Compound, System, Theory, Remark, Quadrupole coupling C_Q of ¹⁷O [MHz]
amorphous phase of In-Ga-Zn-O with 3:2:1 cation stoichiometry, "O atom (bonded to 1 In, 1 Ga and 1 Zn; 2.96 Å from the defect) at an O vacancy (charge 0; the missing O was bonded to 2 In, 1 Ga and 1 Zn; nearest metals Ga at 1.5 Å, In at 2.1 Å, In at 2.6 Å, Zn at 2.9 Å and Zn at 3.0 Å)", LAK on r2SCAN geometries, such values missed their lab check; a learned potential made the glass, 3.87